- tetragonal cerium dicarbide: r2SCAN average Fermi velocity 1.828 10⁵ m/s
- Cd2La2PSbO2 [P4mm, no. 99], neutral cadmium antisite on the antimony site (Cd_{Sb}), 32 atoms per supercell, pure elements as reference: N12 (remark: doubtful) formation energy E_f 1.59 eV
- RhLiNa2H6 [Fm-3m, no. 225], neutral vacancy on the lithium sublattice (V_{Li}), periodic cell with 40 atoms: HSE06 calculated largest energy gap near the Fermi level 3.605 eV, calculated HOMO-LUMO gap 0.000 eV
- ZnSr4Ba [P4/mmm, no. 123]: PET-OMAD-S (machine-learned potential) elastic constant C44 10.97 GPa, ν_VRH 0.211, longitudinal wave speed cL in a polycrystal 2.727 km/s, transverse wave speed cT in a polycrystalline solid 1.651 km/s, ΘD (elastic) 153.5 K
- (010) ordered Sc0.8Ga0.2N surface [Immm, no. 71], 8.9 Å thick film: r2SCAN surface energy σ 1.21 J/m2
- Co6V7, (10-11)-cut slab, roughly 8 Å in thickness, outermost Co sites occupied by Fe: BEEF-vdW (remark: doubtful: the cells may differ in a second way, such as a distortion that only some of them made, so their differences needn't come from the stated change) total magnetic moment per atom 0.18 Bohr magnetons per atom
- (100) OsCuSr2O6 surface [I4/m, no. 87], 10.7 Å thick film: r²SCAN+D3(BJ)-ATM electron affinity 4.67 eV
- wolframite-type nickel molybdate, palladium atom occupying a molybdenum lattice site (Pd_{Mo}), 1 out of 4: PBEsol lattice constant a 4.417 Å, b 5.500 Å, lattice parameter c 4.913 Å, average distance from the impurity site to the 6 nearest atoms 2.009 Å, volume change per atom -2.883 %
- (100) TiIn2O3 surface [Pnma, no. 62], 12.0 Å thick film: HSE06 calculated Eg (direct) 1.802 eV
- BiGa3Sb2Se6Te3 [P31m, no. 157]: rev-vdW-DF2 density of states N(E) averaged over approximately EF ± 0.4 eV 0.177 states/eV per atom, energy relative to the composition-weighted average of GaSbSe2Te and GaBiSe2Te in their P3m1 forms -0.276 meV per atom
- Sr3Sn2O7 [Cmcm]: r²SCAN+D3(BJ)-ATM calculated largest energy gap near the Fermi level 3.216 eV, calculated HOMO-LUMO gap 3.216 eV
- Sn2F3Cl [P213, no. 198]: HSE06 calculated largest energy gap near the Fermi level 4.573 eV, calculated HOMO-LUMO gap 4.573 eV
- vanadium dioxide [Pbca, no. 61]: PBEsol total magnetic moment per atom 0.33 Bohr magnetons per atom
- AlHf4C2Te [P-6m2, no. 187], neutral vacancy on the hafnium sublattice (V_{Hf}) (site 1 of 2), 32 atoms per supercell, pure elements as reference: BLYP (remark: doubtful: it includes the strain energy of another functional's geometry) formation energy E_f 2.35 eV
- K4IBrCl2F4 [Amm2, no. 38]: r²SCAN+rVV10 calculated band-gap energy 2.39 eV
- CuIr5Mg2B2 [P4/mbm, no. 127], platinum atom occupying an iridium lattice site (Pt_{Ir}) (4-fold site), 1 out of 20: r2SCAN lattice constant a 9.354 Å, lattice parameter c 2.915 Å, average distance from the impurity site to the 4 nearest atoms 2.282 Å, volume change per atom 0.250 %
- (100) Ni5Ge surface [C2/m, no. 12], 14.7 Å thick film: HISS (remark: doubtful: the run may have ended in a false, metastable or unconverged electronic or spin state) density of states N(E) averaged over approximately EF ± 0.2 eV 0.218 states/eV per atom, spin polarization P close to the Fermi level -5.10 %, largest atomic spin magnetic moment 0.864 Bohr magnetons
- Cd5HgS3Se3 [P3m1]: HISS+SOC calculated largest energy gap near the Fermi level 1.260 eV, calculated HOMO-LUMO gap 1.260 eV
- BiSbGeO5 [Cm]: PBEsol atomic volume 14.3 Å³/atom
- Cr4TaTi [F-43m, no. 216]: PBEsol+DMFT highest long-lived on-site d-electron moment in the paramagnetic (PM) phase 0.158 Bohr magnetons, instantaneous d-shell moment (maximum over sites) 1.974 Bohr magnetons
- ReWTaS6 [Cm, no. 8], two-dimensional (2D) nanosheet, 3-layer stack: optB88-vdW calculated Eg (direct) 1.148 eV
- Pb3La5Se [P63/mcm, no. 193], neutral xenon interstitial (Xe_{i}), periodic cell with 36 atoms: HSE06 density of states N(E) averaged over approximately EF ± 0.4 eV 0.550 states/eV per atom
- (100) Sn2PbTe3 surface [Immm, no. 71], 9.0 Å thick film: HSE06 calculated Eg (direct) 1.053 eV
- Zr2Ga [P63/mmc], (10-10) surface, 16.7 Å film: LDA vacuum work function 3.92 eV
- Pd [Fm-3m], (111) surface, 13.4 Å film: r²SCAN+rVV10 (remark: doubtful: it includes the strain energy of another functional's geometry) surface energy σ 1.86 J/m2; vs observed: Pd (fcc, Fm-3m): mean surface energy 2.1 J/m²
- In4NP3 [Pmm2, no. 25], neutral phosphorus antisite on the indium site (P_{In}) (next to 1 N), periodic cell with 32 atoms: r2SCAN maximum host-atom displacement Δr_max 0.330 Å
- (010) TiInF5 surface [Imm2, no. 44], 4.5 Å thick film: HSE12 calculated band-gap energy 3.89 eV
- (110) W5Ta4Ti surface [P4/mmm, no. 123], 4.5 Å thick film: r²SCAN+SOC (remark: doubtful: it includes the strain energy of another functional's geometry) surface energy σ 3.01 J/m2
- (001) TlThTe2Br surface [P21/m, no. 11], 9.1 Å thick film: HSE06 calculated Eg (direct) 2.479 eV
- AlSc4YN6 [Pmmm, no. 47], indium atom occupying a scandium lattice site (In_{Sc}) (site 1 of 2), 1 out of 8: PBEsol ΔE_sub 4.45 eV
- AlSc2YC [P4/mmm, no. 123], neutral vacancy on the yttrium sublattice (V_{Y}), 30 atoms per supercell, pure elements as reference: r2SCAN formation energy E_f 4.83 eV
- (001) AlCoTi surface [Cmcm, no. 63], 10.0 Å thick film: HSE12 density of states N(E) averaged over approximately EF ± 0.2 eV 0.387 states/eV per atom